formula, symmetry, case, functional, remark, result
orthorhombic CdCr2SeS3(211) surface, Imm2, -, r²SCAN, may be polar, surface energy γ 0.80 J/m2
monoclinic Cs2Hg3I8, Cm, -, HSE06, -, calculated band-gap energy 2.70 eV
Li5Ni2Fe5O12, P2/m, -, the RPA on the spins' coupling (on r²SCAN+U's orbitals), -, RPA energy gain of ferromagnetic over antiparallel alignment -31 meV per magnetic atom
orthorhombic MgFeCrO4, Imma, -, the RPA on the spins' coupling (on r²SCAN+U's orbitals), -, RPA energy gain of ferromagnetic over antiparallel alignment -34 meV per magnetic atom
trigonal lithium potassium sulfate(11-20) surface, -, -, r²SCAN+rVV10, -, surface energy γ 0.53 J/m2
MnP-type FeAs, Pnma, "double counting: fixed, bands: pbesol, kelvin: 600", PBEsol+DMFT at 600 K with no U on the anions and a fixed double counting, -, "proportion of states on the magnetic ions at the poorer edge of the DMFT band gap, defined as 0 if the gap is absent or set by a broad band 0.00 %"
monoclinic CuCdGaS3, Cm, -, r²SCAN+rVV10, -, volumetric mass density 4.64 g cm⁻³; formation energy ΔE_cp relative to the most competing phases 27 meV/atom; crystal binding energy relative to isolated atoms 3.65 eV per atom
hexagonal YZnGe(11-28) surface, P6_3/mmc, -, r²SCAN, -, surface energy γ 1.30 J/m2
tetragonal hafnium silicate, I4_1/amd, "gap: HSE06, wavelength: 266, thickness: 500", "r²SCAN with independent particles and HSE06's gap, at long wavelengths", -, independent-particle refractive index in the long-wavelength limit 1.86; long-wavelength birefringence in the independent-particle approximation 0.053
K5Sc3F14, P4/mnc, -, r²SCAN, -, modulus of elasticity in shear 18 GPa; tensile modulus 44 GPa
rhombohedral Sb4Te3, R-3m, -, r²SCAN+rVV10, -, modulus of elasticity in shear 22 GPa; tensile modulus 54 GPa
Fe5CoAl6, P2/m, -, r²SCAN, -, heat of formation -0.24 eV per atom